First-principles data

With DFT (PBEsol), we obtain for monoclinic Sr5N2Se2 in C2/m, no. 12 (biaxially strained by +3% in the (001) plane, cell otherwise fixed) a calculated smallest direct gap of 0.790 eV.